Computed values

## Mo4SSe7 in Pm, +2.4% uniaxial strain along [100], other dimensions held
rVV10 results
remark: doubtful
electron effective mass: 0.60 m_0

## Cl1 Cu2 Li2 N1 in Immm
PBE0 results
computed energy gap: 3.45 eV